First-principles data

Formula & Symmetry & System & Theory & Result \\
\hline
MgAgPdZn intermetallic & F-43m & constrained to the MgRhPdZn lattice & DFT (PBEsol) & electron-phonon coupling constant λ 0.249; electronic mean free path at room temperature 20.04 nm \\
HfZrRuZn intermetallic & I4/mmm & - & HISS & computed bandgap 0.0 eV \\